Computed values

DFT-r2SCAN run on CuMgBeAlS4 (Pc) finished: energy separation to the next conduction band at the CBM = 0.25 eV, closest approach in energy of the top valence band to the next lower band around the VBM = 0.00 eV, effective hole mass m_h* along the direction of smallest mass = 2.97 m0, hole effective mass in the heaviest direction = 7.48 m0, magnitude of the exchange splitting of the valence band edge = 0.00 eV, splitting between the top two valence bands at the VBM = 0.04 eV
r2SCAN+rVV10 run on GaVI3 (Cmcm) finished: energy separation to the next conduction band at the CBM = 0.40 eV, closest approach in energy of the top valence band to the next lower band around the VBM = 0.00 eV, effective hole mass m_h* along the direction of smallest mass = 1.57 m0, hole effective mass in the heaviest direction = 3.09 m0, magnitude of the exchange splitting of the valence band edge = 0.93 eV, splitting between the top two valence bands at the VBM = 0.26 eV
DFT-r2SCAN run on Li3Cu2Al5S10 (I-42d) finished: energy separation to the next conduction band at the CBM = 0.29 eV, closest approach in energy of the top valence band to the next lower band around the VBM = 0.00 eV, effective hole mass m_h* along the direction of smallest mass = 4.08 m0, magnitude of the exchange splitting of the valence band edge = 0.00 eV, splitting between the top two valence bands at the VBM = 0.07 eV
r2SCAN+rVV10 run on Hf2TiSnO8 (P2) finished: energy separation to the next conduction band at the CBM = 0.45 eV, closest approach in energy of the top valence band to the next lower band around the VBM = 0.01 eV, effective hole mass m_h* along the direction of smallest mass = 3.02 m0, hole effective mass in the heaviest direction = 7.51 m0, magnitude of the exchange splitting of the valence band edge = 0.00 eV, splitting between the top two valence bands at the VBM = 0.05 eV
r2SCAN+rVV10 run on ZnSeO4 (Pnma) finished: energy separation to the next conduction band at the CBM = 1.81 eV, closest approach in energy of the top valence band to the next lower band around the VBM = 0.00 eV, effective hole mass m_h* along the direction of smallest mass = 2.53 m0, hole effective mass in the heaviest direction = 3.52 m0, magnitude of the exchange splitting of the valence band edge = 0.00 eV, splitting between the top two valence bands at the VBM = 0.33 eV
r2SCAN+rVV10 run on Be6HgH12 (R-3) finished: energy separation to the next conduction band at the CBM = 1.12 eV, closest approach in energy of the top valence band to the next lower band around the VBM = 1.75 eV, effective hole mass m_h* along the direction of smallest mass = 2.20 m0, hole effective mass in the heaviest direction = 3.72 m0, magnitude of the exchange splitting of the valence band edge = 0.00 eV, splitting between the top two valence bands at the VBM = 2.23 eV
r2SCAN+rVV10 run on Zn2SiO4-II finished: energy separation to the next conduction band at the CBM = 3.94 eV, closest approach in energy of the top valence band to the next lower band around the VBM = 0.02 eV, effective hole mass m_h* along the direction of smallest mass = 4.24 m0, hole effective mass in the heaviest direction = 8.51 m0, magnitude of the exchange splitting of the valence band edge = 0.00 eV, splitting between the top two valence bands at the VBM = 0.15 eV
r2SCAN+rVV10 run on rock-salt CsF (Fm-3m) finished: energy separation to the next conduction band at the CBM = 2.41 eV, closest approach in energy of the top valence band to the next lower band around the VBM = 0.03 eV, effective hole mass m_h* along the direction of smallest mass = 1.94 m0, hole effective mass in the heaviest direction = 1.94 m0, magnitude of the exchange splitting of the valence band edge = 0.00 eV, splitting between the top two valence bands at the VBM = 0.21 eV
DFT-r2SCAN run on Na2BeSiSe4 (Pc) finished: energy separation to the next conduction band at the CBM = 0.21 eV, closest approach in energy of the top valence band to the next lower band around the VBM = 0.04 eV, effective hole mass m_h* along the direction of smallest mass = 0.53 m0, hole effective mass in the heaviest direction = 4.95 m0, magnitude of the exchange splitting of the valence band edge = 0.00 eV, splitting between the top two valence bands at the VBM = 0.13 eV
r2SCAN+rVV10 run on Zn3(BO3)2 (P-1) finished: energy separation to the next conduction band at the CBM = 2.11 eV, closest approach in energy of the top valence band to the next lower band around the VBM = 0.05 eV, effective hole mass m_h* along the direction of smallest mass = 2.19 m0, hole effective mass in the heaviest direction = 14.51 m0, magnitude of the exchange splitting of the valence band edge = 0.00 eV, splitting between the top two valence bands at the VBM = 0.29 eV
DFT-r2SCAN run on LiZnAlS3 (P21) finished: energy separation to the next conduction band at the CBM = 0.54 eV, closest approach in energy of the top valence band to the next lower band around the VBM = 0.00 eV, effective hole mass m_h* along the direction of smallest mass = 1.07 m0, hole effective mass in the heaviest direction = 2.63 m0, magnitude of the exchange splitting of the valence band edge = 0.00 eV, splitting between the top two valence bands at the VBM = 0.05 eV
DFT-r2SCAN run on ZnBeS2 (Pca2_1) finished: energy separation to the next conduction band at the CBM = 0.13 eV, closest approach in energy of the top valence band to the next lower band around the VBM = 0.00 eV, effective hole mass m_h* along the direction of smallest mass = 0.84 m0, hole effective mass in the heaviest direction = 1.47 m0, magnitude of the exchange splitting of the valence band edge = 0.00 eV, splitting between the top two valence bands at the VBM = 0.02 eV
DFT-r2SCAN run on ZnBe2S3 (P3_1) finished: energy separation to the next conduction band at the CBM = 0.06 eV, closest approach in energy of the top valence band to the next lower band around the VBM = 0.00 eV, effective hole mass m_h* along the direction of smallest mass = 0.90 m0, hole effective mass in the heaviest direction = 1.64 m0, magnitude of the exchange splitting of the valence band edge = 0.00 eV, splitting between the top two valence bands at the VBM = 0.00 eV
DFT-r2SCAN run on SiC (Pbam) finished: energy separation to the next conduction band at the CBM = 1.65 eV, closest approach in energy of the top valence band to the next lower band around the VBM = 0.01 eV, effective hole mass m_h* along the direction of smallest mass = 0.51 m0, hole effective mass in the heaviest direction = 1.77 m0, magnitude of the exchange splitting of the valence band edge = 0.00 eV, splitting between the top two valence bands at the VBM = 0.06 eV [observed: SiC (phase not stated): hole mass = 1 m_e (mean value)]
r2SCAN+rVV10 run on Na4MoO4Te (P-42m) finished: energy separation to the next conduction band at the CBM = 0.42 eV, closest approach in energy of the top valence band to the next lower band around the VBM = 0.23 eV, effective hole mass m_h* along the direction of smallest mass = 0.91 m0, magnitude of the exchange splitting of the valence band edge = 0.00 eV, splitting between the top two valence bands at the VBM = 0.39 eV
r2SCAN+rVV10 run on Cs2PrTe2Br (P-3m1) finished: energy separation to the next conduction band at the CBM = 1.82 eV, closest approach in energy of the top valence band to the next lower band around the VBM = 0.00 eV, effective hole mass m_h* along the direction of smallest mass = 0.49 m0, magnitude of the exchange splitting of the valence band edge = 0.00 eV, splitting between the top two valence bands at the VBM = 0.00 eV